Cd<sub>2</sub>AuZr (P4/mmm) was studied in PET-OMat-S (machine-learned potential), where its lowest q = 0 optical phonon frequency ν<sub>opt</sub> (minus sign if imaginary) equals 58.76 1/cm.
Within HSEsol, Sn<sub>2</sub>CdMgP<sub>2</sub>As<sub>2</sub> (P1) (+1.5% uniaxial strain along [100]) is found to have a lowest q = 0 optical phonon frequency ν<sub>opt</sub> (minus sign if imaginary) of 62.42 1/cm.